DFT results

Calculations on F on O's site next to Mg on Ti's site in anatase TiO2 [I41/amd] (charge 0, spin 1/2, about C2v symmetry) with PBEsol on HSE06 geometries (remark: this charge is never the stable one) yield a spin population summed over all F atoms of 0.00 electrons, a spin population summed over all Mg atoms of 0.00 electrons, a spin population summed over all O atoms of 1.06 electrons and a spin population summed over all Ti atoms of -0.06 electrons. Calculations on a Sc–F defect pair (ScHf–FO) in HfO2 [Pca2_1, no. 29] (S = 1/2 center of charge +1 and roughly C1 symmetry, on the O site coordinated by 3 Hf at 2.10 Å on average) with PBEsol on HSE06 geometries (remark: a lower, rearranged state exists; the electron may be partly the host's own) yield a spin population summed over all F atoms of 0.00 electrons, a spin population summed over all Hf atoms of -0.03 electrons, a spin population summed over all O atoms of 1.04 electrons and a spin population summed over all Sc atoms of -0.01 electrons.